| Formula | Case | Method | Remark | Result |
|---|---|---|---|---|
| amorphous-phase Si₂N₂O | reaction Si-O + CH3OH → Si-OCH3 + H-O of one molecule with one Si-O bond, single typical site: bond length 1.61 Å, Si under attack with 3 O and 1 N neighbors, departing O with 2 Si neighbors and a bond angle of 114° | PBE0-D3(BJ) on r²SCAN+rVV10 geometries | barely checked against measurements; a learned potential made the glass; probably about 0.2 eV too low, to judge by coupled cluster on molecules; the attacked bond doesn't fully break | TS energy (relative to the isolated molecule and bare glass) 3.36 eV; energy barrier relative to the most stable pre-reaction complex at the bond 2.07 eV |
| α-cristobalite SiO₂(101) at 4.9 NH₂/nm² | etch step (*O)2SiF2 + HCl(g) → (*O)SiClF2 + *OH (HCl breaking the Si-O back bond; once the site has reacted with 1 HF), in-plane cell area of 1.63 nm² | RPBE//r²SCAN+rVV10 | r2SCAN+rVV10 missed its lab check on barriers; the surface is metastable, as it has a lower form | ETS (relative to separated reactants) 1.45 eV; reverse barrier from an intermediate 0.48 eV |
| amorphous-phase TiSi₂O₆ | reaction Si-O + NH3 → Si-NH2 + H-O of one molecule with one Si-O bond, scission of a representative 1.61 Å bond, with 4 O around the attacked silicon and 2 Si subtending 134° at the leaving oxygen | r²SCAN on r²SCAN+rVV10 geometries | barely checked against measurements; a learned potential made the glass; other bonds change too; probably about 0.2 eV too low, to judge by coupled cluster on molecules; the search is unsure in glasses with a metal; the attacked bond doesn't fully break; counted from a lower form of the glass | TS energy (relative to the isolated molecule and bare glass) 2.05 eV |
| diamond (111) (H-terminated apart from the reacting site) | reaction SiH2(g) → SiH2* (addition to dangling bonds; the Si atom bridges the two sites) at two neighbouring top atoms (bare C and bare C), surface supercell of 0.88 nm² | rev-vdW-DF2//r²SCAN+rVV10 | r2SCAN+rVV10 missed its lab check on barriers; a lower path may exist; a spin crossing wasn't calculated; a structure isn't fully relaxed; its electronic state is in doubt | TS energy vs. separated reactants -2.74 eV |
| amorphous-phase Hf₂Si₂O₅N₂ | reaction Hf-N + HCl → Hf-Cl + H-N of one molecule with one Hf-N bond, for a single 2.12 Å bond selected for its low transition-state energy, attacked Hf coordinated by 3 O and 2 N, leaving N by 1 Si and 2 Hf at 99° and 135° to that bond | rev-vdW-DF2 on r²SCAN+rVV10 geometries | barely checked against measurements; a learned potential made the glass; probably about 0.2 eV too low, to judge by coupled cluster on molecules; the search is unsure in glasses with a metal; the attacked bond doesn't fully break | TS energy (relative to the isolated molecule and bare glass) 0.83 eV; energy barrier relative to the most stable pre-reaction complex at the bond 0.44 eV |
| amorphous hydrogenated silicon with 10 at.% hydrogen content (simulated as H₁₂Si₁₀₈) | reaction Si-H + H2S → Si-SH + H2 of one molecule with one Si-H bond, selected Si–H bond, r = 1.5 Å, low TS energy, Si (attacked) bound to 1 H and 3 Si, H (leaving) bound to 1 Si | rev-vdW-DF2 on r²SCAN+rVV10 geometries | barely checked against measurements; a learned potential made the glass; some cells of the glass have a lower form; probably about 0.2 eV too low, to judge by coupled cluster on molecules; the highest of 3 saddles; a higher saddle may lie on the way; the gap nearly closes, so one determinant may be unreliable | TS energy (relative to the isolated molecule and bare glass) 0.35 eV |
| amorphous-phase CaMgSi₂O₆ | reaction Mg-O + NH3 → Mg-NH2 + H-O of one molecule with one Mg-O bond, for one 1.97 Å Mg–O bond giving a low product, where the attacked Mg has 4 O nearest neighbours and the leaving O has 1 Si and 2 Mg at 112° and 125° to the bond | r²SCAN on r²SCAN+rVV10 geometries | barely checked against measurements; a learned potential made the glass; other bonds change too; probably about 0.2 eV too low, to judge by coupled cluster on molecules; the search is unsure in glasses with a metal; the attacked bond doesn't fully break | TS energy (relative to the isolated molecule and bare glass) 1.29 eV |
| amorphous Si₄₀O₇₀ (SiOₓ, x = 1.75) | reaction Si-Si + H2 → Si-H + H-Si of one molecule with one Si-Si bond, at a 2.35 Å bond chosen as representative, where the Si under attack is bound to 3 O and 1 Si and the departing Si to 3 O and 1 Si, the latter's back bonds at 105°, 112° and 116° to the bond | r²SCAN+rVV10 | barely checked against measurements; the glass is a bond-switching model; other bonds change too; probably about 0.2 eV too low, to judge by coupled cluster on molecules | TS energy (relative to the isolated molecule and bare glass) 2.70 eV; energy barrier relative to the most stable pre-reaction complex at the bond 2.80 eV |
| amorphous InGaZnO4 | reaction Ga-O + NH3 → Ga-NH2 + H-O of one molecule with one Ga-O bond, at one 1.84 Å bond picked as typical, with the attacked Ga bonded to 4 O, and the leaving O to 2 Ga and 1 Zn at angles of 111° and 113° to the bond | PBE0-D3(BJ) on r²SCAN+rVV10 geometries | barely checked against measurements; a learned potential made the glass; other bonds change too; probably about 0.2 eV too low, to judge by coupled cluster on molecules; the search is unsure in glasses with a metal; the attacked bond doesn't fully break | TS energy (relative to the isolated molecule and bare glass) 2.59 eV |
| amorphous-phase Si₄O₅N₂ | reaction Si-O + HBr → Si-Br + H-O of one molecule with one Si-O bond, lowest located in a site search for this bond type | r²SCAN on r²SCAN+rVV10 geometries | barely checked against measurements; a learned potential made the glass; probably about 0.2 eV too low, to judge by coupled cluster on molecules | TS energy (relative to the isolated molecule and bare glass) 0.28 eV |
| amorphous-phase As₂Se₃ | reaction As-As + H2 → As-H + H-As of one molecule with one As-As bond, representative site, As–As bond 2.54 Å, attacked As bound to 2 Se and 1 As, leaving As bound to 2 Se and 1 As at 86° and 96° to the bond | rev-vdW-DF2 on r²SCAN+rVV10 geometries | barely checked against measurements; a learned potential made the glass; probably about 0.2 eV too low, to judge by coupled cluster on molecules | TS energy (relative to the isolated molecule and bare glass) 1.63 eV; energy barrier relative to the most stable pre-reaction complex at the bond 1.46 eV |
| OSG (SiCOH) with one methyl group per Si atom (modeled as Si₂₂C₂₂O₃₃H₆₆) | reaction Si-CH3 + CH3OH → Si-OCH3 + CH4 of one molecule with one Si-CH3 bond, lowest located in a site search for this bond type | rev-vdW-DF2 on r²SCAN+rVV10 geometries | barely checked against measurements; the glass is a bond-switching model; probably about 0.2 eV too low, to judge by coupled cluster on molecules | TS energy (relative to the isolated molecule and bare glass) 1.47 eV |
| a-C:H with a hydrogen content of 36 at.% (simulation cell C₉₆H₅₄) | reaction C=C + NH3 → C(NH2)-CH of one molecule with one C=C bond, lowest located in a site search for this bond type | PBE0-D3(BJ) on r²SCAN+rVV10 geometries | barely checked against measurements; the glass is a bond-switching model; probably about 0.2 eV too low, to judge by coupled cluster on molecules | TS energy (relative to the isolated molecule and bare glass) 1.65 eV |
| methyl-terminated OSG (SiCOH) with Me/Si ≈ 0.33 (Si₃₀C₁₀O₅₅H₃₀ cell) | reaction Si-O + HBr → Si-Br + H-O of one molecule with one Si-O bond, scission of a representative 1.62 Å bond, with 4 O around the attacked silicon and 2 Si subtending 137° at the leaving oxygen | r²SCAN+rVV10 | barely checked against measurements; the glass is a bond-switching model; probably about 0.2 eV too low, to judge by coupled cluster on molecules; the attacked bond doesn't fully break | TS energy (relative to the isolated molecule and bare glass) 1.39 eV; energy barrier relative to the most stable pre-reaction complex at the bond 1.40 eV |
| silicon-rich hydrogenated amorphous silicon nitride (SiN:H) with 13% H (modelled as Si52N56H16) | reaction Si-H + H2 → Si-H + H2 of one molecule with one Si-H bond, at one 1.49 Å bond picked as typical, with the attacked Si bonded to 1 H, 1 N and 2 Si, and the leaving H to 1 Si | r²SCAN on r²SCAN+rVV10 geometries | barely checked against measurements; the glass is a bond-switching model; other bonds change too; probably about 0.2 eV too low, to judge by coupled cluster on molecules | TS energy (relative to the isolated molecule and bare glass) 2.62 eV; energy barrier relative to the most stable pre-reaction complex at the bond 2.09 eV |
| OH-containing amorphous SiO₂ (OH/Si molar ratio 1/6, cell composition Si₃₆O₇₅H₆) | reaction Si-OH + CH3OH → Si-OCH3 + H2O of one molecule with one Si-OH bond, mean from a sample of 3 typical bonds | r²SCAN on r²SCAN+rVV10 geometries | barely checked against measurements; the glass is a bond-switching model; probably about 0.2 eV too low, to judge by coupled cluster on molecules; at some sites a higher saddle may lie on the way | TS energy (relative to the isolated molecule and bare glass) 1.39 eV |
| β-Si₃N₄(101̄0) surface with 4.5 NH₂ groups and 4.5 NH groups per nm² | etch step (*N)3Si(NH2) + HCl(g) → (*N)2SiCl(NH2) + *NH (HCl breaking the Si-N back bond), in-plane cell area of 1.32 nm² | rev-vdW-DF2//r²SCAN+rVV10 | r2SCAN+rVV10 missed its lab check on barriers; a higher saddle may lie on the way; the saddle covers only a later part of the step | ETS (relative to separated reactants) 0.68 eV |
| amorphous-phase La₂O₃ | reaction La-O + H2 → La-H + H-O of one molecule with one La-O bond, for one 2.44 Å bond chosen for a low-energy transition state, attacked La bonded to 6 O, leaving O bonded to 4 La at 90°, 119° and 137° to that bond | r²SCAN+rVV10 | barely checked against measurements; a learned potential made the glass; probably about 0.2 eV too low, to judge by coupled cluster on molecules; the search is unsure in glasses with a metal; the attacked bond doesn't fully break | TS energy (relative to the isolated molecule and bare glass) 0.11 eV; energy barrier relative to the most stable pre-reaction complex at the bond 0.10 eV |
| amorphous Si₄₄O₆₆ (SiOₓ, x = 1.5) | reaction Si-O + HCl → Si-Cl + H-O of one molecule with one Si-O bond, lowest located in a site search for this bond type | r²SCAN+rVV10 | barely checked against measurements; the glass is a bond-switching model; probably about 0.2 eV too low, to judge by coupled cluster on molecules | TS energy (relative to the isolated molecule and bare glass) 0.23 eV |
| Si(100)-(2×1) passivated with one Cl per dimer atom (two per dimer) | etch step (*Ge)2(*GeCl)SiCl + Cl(g) → (*Ge)(*GeCl)SiCl2 + *Ge• (Cl• breaking the Si-Ge back bond, from the Si side; Ge in place of three of the site's Si neighbours), cell area 1.18 nm² | r²SCAN+rVV10 | this method missed its lab check on barriers; its electronic state is in doubt; semilocal DFT tends to lower or remove radicals' barriers; the saddle covers only part of the step; the saddle may be that of another motion; without the halogen atom's spin-orbit coupling | ETS relative to the separated reactants -1.06 eV |
| amorphous GeS2 | reaction Ge-S + HCl → Ge-Cl + H-S of one molecule with one Ge-S bond, lowest found in a search over such bonds | r²SCAN on r²SCAN+rVV10 geometries | barely checked against measurements; a learned potential made the glass; probably about 0.2 eV too low, to judge by coupled cluster on molecules; the molecule may have easier ways to react; the attacked bond doesn't fully break | TS energy (relative to the isolated molecule and bare glass) 0.16 eV |
| amorphous ZrO2 | reaction Zr-O + HBr → Zr-Br + H-O of one molecule with one Zr-O bond, at one 1.96 Å bond picked for a low transition state, with the attacked Zr bonded to 6 O, and the leaving O to 2 Zr at an angle of 146° to the bond | rev-vdW-DF2 on r²SCAN+rVV10 geometries | barely checked against measurements; a learned potential made the glass; other bonds change too; probably about 0.2 eV too low, to judge by coupled cluster on molecules; the search is unsure in glasses with a metal | TS energy (relative to the isolated molecule and bare glass) 1.27 eV |
| amorphous silicon oxycarbide with 9% C and no H (modelled as Si42C10O64) | reaction Si-O + CH3OH → Si-OCH3 + H-O of one molecule with one Si-O bond, lowest found in a search over such bonds | rev-vdW-DF2 on r²SCAN+rVV10 geometries | barely checked against measurements; the glass is a bond-switching model; probably about 0.2 eV too low, to judge by coupled cluster on molecules | TS energy (relative to the isolated molecule and bare glass) -0.35 eV |
| p-OSG (SiCOH) with 2 CH3 per 3 Si (cell composition Si₂₇C₁₈O₄₅H₅₄) | reaction Si-CH3 + H2S → Si-SH + CH4 of one molecule with one Si-CH3 bond, mean from a sample of 3 typical bonds | r²SCAN on r²SCAN+rVV10 geometries | barely checked against measurements; the glass is a bond-switching model; probably about 0.2 eV too low, to judge by coupled cluster on molecules | TS energy (relative to the isolated molecule and bare glass) 2.43 eV; energy barrier relative to the most stable pre-reaction complex at the bond 2.59 eV |